At the r²SCAN level, orthorhombic YHf₅In₈ (space group No. 65) (two solute atoms near each other) (remark: doubtful: the result may have an error that comes from the set-up or the analysis) shows an E(pair) − E(isolated defects) of -0.200 eV.

At the LDA level, orthorhombic Ga₆Al₂P₂SiSb₅ (space group No. 38) (large pair separation) (remark: doubtful: it includes the strain energy of another functional's geometry) shows an E(pair) − E(isolated defects) of 0.076 eV.

According to LDA, monoclinic W₄SiSe₇ (space group No. 8) (large pair separation) (remark: doubtful: it includes the strain energy of another functional's geometry) has an E(pair) − E(isolated defects) of -0.245 eV.

At the MACE-MPA-0 (machine-learned potential) level, tetragonal Zr₂ZnPd₈Ag (space group No. 107) (pair arrangement: intermediate) (remark: doubtful: the result may have an error that comes from the set-up or the analysis) shows an E(pair) − E(isolated defects) of -0.991 eV.

According to r²SCAN, orthorhombic Mg₇AlPt₄ (space group No. 74) (large pair separation) (remark: doubtful: the cell, or its vacuum, may be too small for this result) has an E(pair) − E(isolated defects) of 0.083 eV.

At the r²SCAN+D3(BJ) level, monoclinic ordered Ga₇.₅Al₄.₅Se₆S₅P (space group No. 8) (two solute atoms near each other) shows an E(pair) − E(isolated defects) of -1.030 eV.

At the r²SCAN50 level, triclinic ordered Rb₂AgAsSe₀.₅S₃.₅ (space group No. 1) (pair arrangement: intermediate) (remark: doubtful: it includes the strain energy of another functional's geometry) shows an E(pair) − E(isolated defects) of -0.002 eV.

According to TM, Ni7SiAl8 (space group Cmmm) (middle pair) (remark: doubtful: it includes the strain energy of another functional's geometry) has an E(pair) − E(isolated defects) of 0.328 eV.